{"formula": "CdZn2S3", "sg": "Cm", "xc": "PET-OMAD-S (machine-learned potential)", "volume [Å³ per atom]": 21}
{"formula": "SiO2", "sg": "P1, triclinic", "case": "niobium substituting for silicon (Nb_{Si}) (site 2 of 4), 25% Nb-doped", "xc": "TASK", "total spin moment ms of the cell [μB]": 1}
{"formula": "V-Zn compound VZn7", "sg": "Fm-3m, cubic", "case": "mercury substituting for zinc (Hg_{Zn}) (next to 12 Zn), substitution level 1/28", "xc": "optB86b-vdW", "density of states within about 0.4 eV of the Fermi energy [states/eV per atom]": 0.478, "spin polarization around the Fermi energy [%]": -3.61, "total spin moment ms of the cell [μB]": 1.022, "maximum spin magnetic moment on a single atom [μB]": 0.523}
{"formula": "titanium tantalum boride (TiTaB3)", "sg": "Cmcm, orthorhombic", "case": "(001) surface plane, 10.7 Å thick film", "xc": "HSE03", "calculated band-gap energy [eV]": 0.0}
{"formula": "rubidium silver oxide (RbAgO2)", "sg": "Pmmm, orthorhombic", "case": "neutral silver self-interstitial (Ag_{i}), 32-atom host supercell", "xc": "TASK", "total spin moment ms of the cell [μB]": 1.005, "maximum spin magnetic moment on a single atom [μB]": 0.081}
{"formula": "gallium aluminum arsenide (GaAlAs2)", "sg": "P1, triclinic", "case": "neutral gallium self-interstitial (Ga_{i}), relative to the pure elements, supercell of 24 atoms", "xc": "DFT-r2SCAN", "remark": "doubtful", "formation enthalpy [eV]": 3.3}
{"formula": "Cr", "sg": "Pm-3n, cubic", "case": "substitutional cobalt (Co_{Cr}) (12-fold site), substitution level 1/32", "xc": "DFT-PBEsol", "ΔE_sub [eV]": -0.2}
{"formula": "Zr-Cu-Zn compound ZrCu2Zn10", "sg": "P-1, triclinic", "case": "cadmium substituting for zinc (Cd_{Zn}) (10-fold site), substitution level 1/20", "xc": "SevenNet-0 (machine-learned potential)", "ΔE_sub [eV]": 0.6}
{"formula": "Y-Zn compound YZn3", "sg": "Pnma, orthorhombic", "case": "(001) surface plane, 9.9 Å thick film", "xc": "DFT-PBEsol", "E_vac − EF [eV]": 3.3}
{"formula": "kesterite-type Cu2ZnSnSe4", "case": "lithium substituting for copper (Li_{Cu}) (site 1 of 2), substitution level 1/8", "xc": "DFT-PBEsol", "ΔE_sub [eV]": -1.6}
{"formula": "Al5As2Sb3", "sg": "Cm, monoclinic", "case": "(010) surface plane, 4.2 Å thick film", "xc": "DFT-PBEsol", "electron affinity [eV]": 3.8}
{"formula": "Rh2O3(II)-type Fe2O3", "case": "zinc substituting for iron (Zn_{Fe}), substitution level 1/16", "xc": "DFT-PBEsol", "remark": "doubtful", "ΔE_sub [eV]": 0.0}
{"formula": "Ca2Pd4Ge3Si", "sg": "C222", "case": "Zr substituting for Ca, 1 in 6", "xc": "DFT-HSE06", "density of states within about 0.4 eV of the Fermi energy [states/eV per atom]": 0.354}
{"formula": "magnesium scandium selenide (MgScSe2)", "sg": "P-3m1, trigonal", "case": "neutral selenium vacancy defect (Vac_{Se}) (next to 6 Mg), 36-atom host supercell", "xc": "DFT-PBEsol", "density of states within about 0.4 eV of the Fermi energy [states/eV per atom]": 0.381}
{"formula": "francium rubidium silver antimonide (FrRb2Ag3Sb2)", "sg": "R-3m, rhombohedral", "case": "neutral antisite antimony on the silver sublattice (Sb_{Ag}), 32-atom host supercell", "xc": "DFT-r2SCAN", "average outward breathing displacement of the defect's nearest neighbours [angstrom]": 0.404, "maximum displacement of a host atom from its unrelaxed position [angstrom]": 0.405}
{"formula": "In3Al3PAs5", "sg": "R3, rhombohedral", "case": "neutral aluminum self-interstitial (Al_{i}), 24-atom host supercell", "xc": "DFT-PBEsol", "calculated widest gap in the density of states around EF [eV]": 0.330, "calculated gap between the highest occupied and lowest unoccupied levels [eV]": 0.000}